We ran ωB97X-D3(BJ) on a ligand-transfer intermediate in the gas-phase reaction YCl3 + SiH2Cl2 → YHCl2 + SiHCl3 (singlet, with both the old and the new bonds) and found that its Y–Cl distance (bond broken in the reaction) is 2.69 Å, its Mayer bond order of the Y–Cl bond broken in the reaction is 0.45, its Si–H distance (bond broken in the reaction) is 1.55 Å, its Mayer bond order of the Si–H bond broken in the reaction is 0.71, its distance between the Y and H atoms that become bonded in the reaction is 2.19 Å and its Mayer bond order of the Y–H bond formed in the reaction is 0.21. We ran ωB97X-D3(BJ) on the gas-phase ligand-exchange reaction YCl3 + Al(C2H5)3 → Y(C2H5)Cl2 + Al(C2H5)2Cl and found that its r(Y–Cl) of the reacting bond in the first reactant is 2.43 Å, its Mayer bond order of the first reactant's reacting yttrium–chlorine bond is 1.02, its first reactant's Hirshfeld charge on yttrium is 0.87 e, its bond distance d(Al–C) (reactant 2, reacting bond) is 1.96 Å, its BO_Mayer(Al–C) of the reacting bond in reactant 2 is 1.03 and its q_Hirshfeld(Al) in reactant 2 is 0.57 e.